Calculated properties

We ran HSE on intermetallic AgNiGaAl in P4mm and found that its calculated bandgap energy is 0.00 eV.
We ran rVV10 on tin(II) telluride (SnTe) in P63mc (remark: without LO-TO splitting) and found that its top zone-centre optical mode is 160 cm⁻¹.
When RbSnInCl6 (rubidium tin indium chloride) in P312 is calculated with HISS (remark: doubtful), the hole effective mass (harmonic mean over directions) is 7.118 mₑ.
When Ga5P2As2Sb in R3m (on the lattice of In5P2As2Sb) is calculated with GFN1-xTB (tight binding) (remark: without LO-TO splitting), the top zone-centre optical mode is 260 cm⁻¹.
We ran PET-OMAD-S (machine-learned potential) on TiMoC in Cm and found that its bulk modulus K is 232 GPa.
We ran PBEsol+DMFT on ordered RhCd0.5Hg1.5 in Cmmm (uniaxially strained by -3% along [010]) and found that its long-time d-shell moment in the paramagnet (maximum over sites) is 0.057 μB, its instantaneous d-shell moment (maximum over sites) is 1.065 μB and its quasiparticle mass enhancement factor m*/mb is 1.141.
When intermetallic FeMnPt3Ni4 in Imm2 is calculated with HSE (remark: doubtful), the volume is 13.4 Å³ per atom.
We ran LDA on ZrHf3Al2C2 (zirconium hafnium aluminum carbide) in P3m1 (using the ZrNb3Al2C2 cell parameters) and found that its average DOS within approximately ±0.2 eV of the Fermi level is 0.388 states/eV per atom.
When Ag2 Cs2 Hf1 S1 Se3 in P1 is calculated with MACE-MPA-0 (machine-learned potential), the S-wave velocity of the polycrystalline material is 1.504 km/s and the θD^el is 155.8 K.
We ran GGA-PBEsol on HfPb2O6 (hafnium lead oxide) in P-31m and found that its volume is 13.2 Å³ per atom.
When Ba2 Cl2 Mn1 O2 in I4/mmm is calculated with HSE (remark: not the ground state), the magnetic moment is 0.71 μB/atom.
When Ge1 In2 O7 Si1 in Imma is calculated with r²SCAN, the maximum zone-centre phonon frequency ω_max of the modelled cell is 869.6 cm⁻¹.